DFT results

L21 TiMn2Al
functional: r²SCAN+rVV10
remark: doubtful
density of electronic states g(E) within roughly 0.4 eV on either side of the Fermi level: 0.582 states/eV per atom
spin polarization around the Fermi energy: -19.08 %
maximum local spin moment: 2.361 μ_B

magnesium acetylide [#136], (100) surface, 3.9-Å-thick slab
functional: hybrid DFT (HSE06)
E_vac − E_CBM: 2.93 eV

Ba8AuAg3 [R-3m], neutral Ba vacancy (next to 2 Ag and 1 Au), 24-atom cell
functional: HISS
density of electronic states g(E) within roughly 0.4 eV on either side of the Fermi level: 0.862 states/eV per atom

Ta4FeRh [P4/mcc]
functional: DFT-PBEsol
K0: 239 GPa

Zr5Ge3N [#193], C substituting for N, 1 of 4 replaced
functional: hybrid DFT (HSE06)
density of electronic states g(E) within roughly 0.4 eV on either side of the Fermi level: 0.366 states/eV per atom

MgBeSn2As4 [#82], (100) surface, 8.7-Å-thick slab
functional: DFT-PBEsol
ionisation energy: 4.52 eV

TiNb [#139], (110) surface, 11.4-Å-thick slab
functional: r²SCAN+SOC
density of electronic states g(E) within roughly 0.2 eV on either side of the Fermi level: 1.427 states/eV per atom

Lu5Sn3O [#69], neutral Lu vacancy defect (site 1 of 3), 36-atom supercell
functional: DFT (r2SCAN)
mean outward displacement of first-shell atoms from the defect site: -0.044 Å
largest host-atom relaxation distance: 0.132 Å

B5PAs3Sb [#160], (11-20) surface, 5.1-Å-thick slab
functional: MS-PBEl
theoretical Eg: 0.00 eV

Cr2Rh5, thin film exposing the (001) face, thickness ≈ 10 Å, indexed as {11-23} in the underlying hexagonal cell, Ni substituted for the outermost Rh
functional: DFT (r2SCAN)
remark: doubtful
net spin moment: 0.51 μB/atom

AuSn5Sb4 [I4/mmm], (100) surface, 4.2 Å film
functional: optB88-vdW
remark: doubtful
density of electronic states g(E) within roughly 0.2 eV on either side of the Fermi level: 0.506 states/eV per atom

GaAl3As4 [#156]
functional: hybrid DFT (HSE06)
theoretical max. energy gap near EF: 1.892 eV
theoretical energy gap between occupied and unoccupied states: 1.892 eV
measured: Ga0.25Al0.75As (alloy, F-43m): band gap 2.0 eV (300 K, indirect, Schottky barrier photoresponse)